DFT results

Ir₃Pt (#139), neutral point defect V_Ir (site 2 of 2), supercell size: 32 atoms / r2SCAN / electronic DOS in a window of about ±0.4 eV centered on the Fermi energy: 1.069 states/eV per atom
Ti4C2SnPb (P2/m) / LDA / electronic DOS in a window of about ±0.4 eV centered on the Fermi energy: 0.603 states/eV per atom / alloy formation enthalpy from the R-3m parent compounds Ti₂CSn and Ti₂CPb: 3.704 meV/atom
Ga₃Al₃N₄As₂ (#156), neutral point defect V_Ga (next to 4 N), supercell size: 36 atoms / r2SCAN+SOC / electronic DOS in a window of about ±0.4 eV centered on the Fermi energy: 0.095 states/eV per atom
Fe₃Co₃Ni₂ (#166) / r2SCAN+rVV10 / electronic DOS in a window of about ±0.4 eV centered on the Fermi energy: 0.884 states/eV per atom / electron spin polarization in an energy window around E_F: -70.06 % / max. atomic spin moment m_s: 2.911 μB
Mg₄IrCu₃ (#123) / PBEsol / electronic DOS in a window of about ±0.4 eV centered on the Fermi energy: 0.375 states/eV per atom
Ca₂Pd₃Si (#166), point defect As_Si, 1 out of 4 / LDA / electronic DOS in a window of about ±0.4 eV centered on the Fermi energy: 0.389 states/eV per atom
HfTi3C2Si2 (Pm), neutral Ti vacancy (site 3 of 3), 32-atom cell / TM / electronic DOS in a window of about ±0.4 eV centered on the Fermi energy: 0.439 states/eV per atom
YSc₂Hf₃N₆ (#12) / r2SCAN-L / electronic DOS in a window of about ±0.4 eV centered on the Fermi energy: 0.217 states/eV per atom
dititanium carbide (#141), point defect Sb_Ti, 1 out of 16 / PBEsol / electronic DOS in a window of about ±0.4 eV centered on the Fermi energy: 0.582 states/eV per atom
Y2Pt3PdGa2 (P3m1), neutral Pt vacancy (next to 3 Ga, 4 Pt and 4 Y), 32-atom cell / HSE06 / electronic DOS in a window of about ±0.4 eV centered on the Fermi energy: 0.435 states/eV per atom
Nb₁₀Sn₇ (#162), point defect Ga_Sn (6-fold site), 1 out of 14 / PBEsol / electronic DOS in a window of about ±0.4 eV centered on the Fermi energy: 0.626 states/eV per atom
SrCu₁₂ (#12) / BEEF-vdW / electronic DOS in a window of about ±0.4 eV centered on the Fermi energy: 0.316 states/eV per atom
Ta₅V₂C₇ (#166), point defect N_C (site 3 of 4), doped with 14.3% nitrogen / PBEsol / electronic DOS in a window of about ±0.4 eV centered on the Fermi energy: 0.418 states/eV per atom
Mg2Au9Ag (P4/mmm) / rev-vdW-DF2 / electronic DOS in a window of about ±0.4 eV centered on the Fermi energy: 0.295 states/eV per atom
TiRuSi (#62), point defect As_Si, 1 out of 8 / HSE06 / electronic DOS in a window of about ±0.4 eV centered on the Fermi energy: 0.285 states/eV per atom
MgY2N (P63/mmc), Co substituting for Mg, 1 in 8 / HSE06 (remark: doubtful) / electronic DOS in a window of about ±0.4 eV centered on the Fermi energy: 0.512 states/eV per atom / electron spin polarization in an energy window around E_F: -7.54 % / total spin moment m_s of the cell: 7.968 μB / max. atomic spin moment m_s: 1.974 μB